formula, space group, system, method, remark, result
Ag2TlAlS4, I-4, "Hg substituting for Ag (site 1 of 2), 1 in 8", r²SCAN, -, substitution energy 0.76 eV
Mg3Sr2BaO6, "C2, No. 5", -, SevenNet-0 (machine-learned potential), -, bulk modulus 79 GPa
TiHf2S2Se4, -, "As(S) center in a sheet, 1 in 6", HSE06, -, calculated widest gap near the Fermi level 0.631 eV; calculated gap between filled and empty levels 0.000 eV
Ir2V3Nb2Zr, "C2, No. 5", -, LDA, doubtful: it includes the strain energy of another functional's geometry, formation energy -0.38 eV per atom